NiSi2 in Fm-3m, Cl at a vacancy of Si near Si on Ni's site by DFT (r2SCAN) (remark: not checked against measurements; the real crystal may never be dilute in its defects) -> formation energy relative to that of off-center Cl on Ni's site -0.67 eV